Simulation summary

PBEsol predicts that Ta diffusion in fcc Cu (bulk) (remark: the same calculation in r2SCAN missed its lab check) has a Q_d, including any defect formation of 1.97 eV.

PBEsol gives Al diffusion along the coincidence interface of Cu(111) with C-terminated 3C-SiC(-1-1-1) (matched at 13:9 surface cells, rotated by 13.9°, SiC strained by -1.4% and -1.4%) (remark: the same calculation in r2SCAN missed its lab check; an idealized interface) an Arrhenius activation energy for diffusion along [-101], including any point-defect formation term of 1.21 eV, an Arrhenius activation energy for diffusion along [1-21], including any point-defect formation term of 1.21 eV, an activation energy in the easiest direction minus the bulk value of -0.77 eV and a segregation-corrected activation energy difference, Q_gb + E_seg − Q_bulk (easiest direction) of -1.09 eV.

r²SCAN gives Mo self-diffusion along the coincidence interface of Mo(110) with TiN(001) (coincidence-site match of 12:10 surface cells, θ = 26.2°, TiN strain -1.9%, -4.1%) (remark: this method missed its lab check; an idealized interface) an Arrhenius activation energy for diffusion along [-111], including any point-defect formation term of 2.47 eV, an Arrhenius activation energy for diffusion along [1-12], including any point-defect formation term of 2.47 eV and an activation energy in the easiest direction minus the bulk value of -1.95 eV.

RPBE gives diffusion of S along the fcc Ag Σ5 (210)[001] symmetric tilt GB (remark: the same calculation in r2SCAN missed its lab check) an Arrhenius activation energy for diffusion along [1-20], including any point-defect formation term of 0.42 eV.

rev-vdW-DF2 gives self-diffusion in bulk Ru (remark: the same calculation in r2SCAN missed its lab check) a Q_d, including any defect formation of 5.26 eV.

r²SCAN predicts that nitrogen migration along a Σ5 [001](310) symmetric tilt grain boundary of bcc-Mo (remark: this method missed its lab check) has an Arrhenius activation energy for diffusion along [001], including any point-defect formation term of 1.20 eV, an Arrhenius activation energy for diffusion along [1-30], including any point-defect formation term of 1.24 eV, an activation energy in the easiest direction minus the bulk value of 0.41 eV and a segregation-corrected activation energy difference, Q_gb + E_seg − Q_bulk (easiest direction) of -1.47 eV.

PBEsol gives Cr diffusion along the Σ9 (221)[1-10] symmetric tilt grain boundary in fcc Au (remark: the same calculation in r2SCAN missed its lab check) an Arrhenius activation energy for diffusion along [1-10], including any point-defect formation term of 1.17 eV and an Arrhenius activation energy for diffusion along [11-4], including any point-defect formation term of 1.17 eV.

RPBE gives diffusion of C along the fcc Rh Σ5 (310)[001] symmetric tilt GB (remark: the same calculation in r2SCAN missed its lab check) an Arrhenius activation energy for diffusion along [001], including any point-defect formation term of 0.71 eV, an Arrhenius activation energy for diffusion along [1-30], including any point-defect formation term of 0.88 eV, an activation energy in the easiest direction minus the bulk value of -0.83 eV and a segregation-corrected activation energy difference, Q_gb + E_seg − Q_bulk (easiest direction) of -1.53 eV.

r²SCAN gives Ir self-diffusion along the Σ7 (321)[-111] symmetric tilt grain boundary in fcc Ir (remark: this method missed its lab check) an Arrhenius activation energy for diffusion along [-111], including any point-defect formation term of 2.10 eV, an Arrhenius activation energy for diffusion along [1-45], including any point-defect formation term of 2.74 eV and an activation energy in the easiest direction minus the bulk value of -2.22 eV.

RPBE gives W self-diffusion along the Σ13 (510)[001] symmetric tilt grain boundary in bcc W (remark: the same calculation in r2SCAN missed its lab check; a lower path may exist) an Arrhenius activation energy for diffusion along [001], including any point-defect formation term of 2.68 eV, an Arrhenius activation energy for diffusion along [1-50], including any point-defect formation term of 4.64 eV and an activation energy in the easiest direction minus the bulk value of -2.19 eV.

RPBE predicts that Si diffusion in bulk fcc Al (remark: the same calculation in r2SCAN missed its lab check) has a Q_d, including any defect formation of 1.11 eV.

RPBE gives Mn diffusion along the coincidence interface of Cu(111) with β-Si3N4(0001) (coincidence-site match of 9:1 surface cells, θ = 0°, Si3N4 strain -0.3%, -0.3%) (remark: the same calculation in r2SCAN missed its lab check; an idealized interface) an Arrhenius activation energy for diffusion along [-101], including any point-defect formation term of 1.57 eV, an Arrhenius activation energy for diffusion along [1-21], including any point-defect formation term of 1.57 eV, an activation energy in the easiest direction minus the bulk value of -0.08 eV and a segregation-corrected activation energy difference, Q_gb + E_seg − Q_bulk (easiest direction) of -0.45 eV.